LiSr2AuO4 (P4/mmm, tetragonal)
functional: vdW-DF2
lowest optical phonon at the zone centre (negative if imaginary): 92.53 cm⁻¹

Gd2Ag2In (P4/mbm, tetragonal)
functional: PET-OMat-S (machine-learned potential)
lowest optical phonon at the zone centre (negative if imaginary): 40.99 cm⁻¹

PbSi8C (R3m, rhombohedral)
functional: PET-MAD-S 1.6 (machine-learned potential)
lowest optical phonon at the zone centre (negative if imaginary): 40.48 cm⁻¹

GaCu2Ag (P4/mmm, tetragonal)
functional: DFT (PBEsol)
lowest optical phonon at the zone centre (negative if imaginary): 48.11 cm⁻¹

Hf8NiAg3 (P4/mmm, tetragonal)
functional: PET-OMat-S (machine-learned potential)
lowest optical phonon at the zone centre (negative if imaginary): 30.81 cm⁻¹

ZrMnCoSn (F-43m, cubic)
functional: hybrid DFT (HSE06)
lowest optical phonon at the zone centre (negative if imaginary): 201.1 cm⁻¹

NaNbS3 (Amm2, orthorhombic)
functional: PET-OMAD-S (machine-learned potential)
lowest optical phonon at the zone centre (negative if imaginary): -50.18 cm⁻¹

In2AlBAs4 (Amm2, orthorhombic)
functional: PET-MAD-S 1.6 (machine-learned potential)
lowest optical phonon at the zone centre (negative if imaginary): 49.22 cm⁻¹

BiSO (I4/mmm)
functional: DFT-LDA
lowest optical phonon at the zone centre (negative if imaginary): 64.23 cm⁻¹

α-NbO2, under biaxial strain of +1% in the (001) plane
functional: DFT (r2SCAN)
lowest optical phonon at the zone centre (negative if imaginary): 74.04 cm⁻¹

C6H10ClNO2 (P-1)
functional: rVV10
lowest optical phonon at the zone centre (negative if imaginary): 52.63 cm⁻¹

FePtNi3 (Imm2)
functional: EAM (force field)
lowest optical phonon at the zone centre (negative if imaginary): 65.30 cm⁻¹